{"formula": "AlAu2Sr2", "sg": "Fdd2", "xc": "r²SCAN", "permittivity at 633 nm (ε1)": -10, "permittivity at 633 nm (ε2)": 14}
{"formula": "Ti8RhCu3", "sg": "P4/mmm", "xc": "r²SCAN", "volume [Å³/atom]": 15}
{"formula": "Ti3Se5", "sg": "P-1", "xc": "r²SCAN", "electrons per atom (filled shells, Ti 3d)": 2.7, "band centre from the Fermi level (filled shells, Ti 3d) [eV]": -2.89, "electrons per atom (filled shells, Se 4p)": 4.5, "band centre from the Fermi level (filled shells, Se 4p) [eV]": -3.57}
{"formula": "Mg3MnO4", "sg": "Pm-3m", "xc": "r²SCAN", "mean spins with what they induce (Mn) [μB]": 4.89}